Computed values

InGaZnO4 (amorphous), O atom (neighbours Zn at 1.89 Å (which has 4 O), Ga at 1.97 Å (6 O), In at 2.19 Å (6 O), In at 2.34 Å (7 O); 2.52 Å from the defect) at interstitial H (charge 0; as H on metal; nearest metals Zn at 1.8 Å, Zn at 2.3 Å, In at 3.2 Å, Ga at 3.2 Å and In at 3.3 Å); HSE06 on r²SCAN geometries (remark: a learned potential made the glass; the structure isn't a minimum in HSE06; this form is never the stable one in HSE06); ¹⁷O isotropic hyperfine coupling constant -29.5 MHz; smallest-magnitude ¹⁷O A-tensor principal component -10.9 MHz; principal ¹⁷O HFCC (middle in magnitude) -11.1 MHz; principal ¹⁷O HFCC (largest in magnitude) -66.5 MHz